Calculated properties

When orthorhombic AlIn3N3Sb [Pmm2] is calculated with DFT (PBEsol), the formation energy per atom is 0.03 eV/atom.